{"formula": "ferroelectric orthorhombic hafnium dioxide", "case": "nearest-neighbor Hᵢ–V_Hf pair, charge -3, C1 symmetry, local vibrational mode: the highest of 2, mainly a stretch of O-H", "xc": "PBEsol at r²SCAN's lattice", "harm. freq. [1/cm]": 3575}
{"formula": "low-density non-crystalline InGaZnO₄ (mass density 5.24 g/cm³)", "case": "Zn atom (bonded to 3 O; 3.17 Å from the defect) at an O vacancy holding one H (charge +1; as H on metal; the missing O was bonded to 2 Ga and 1 Zn; nearest metals Ga at 1.9 Å, Zn at 2.7 Å, Ga at 3.1 Å, Zn at 3.2 Å and Ga at 3.3 Å)", "xc": "r2SCAN meta-GGA", "remark": "not checked against measurements; a learned potential made the glass; without the cell's charged background, about 0.2 eV higher per unit of positive charge; with the core hole its sign may differ", "Zn 1s BE shift (initial state only) vs. mean Zn BE of the defect-free film [eV]": 0.80, "initial-state ΔBE(Zn 1s) vs. the same atom without the defect [eV]": 0.10}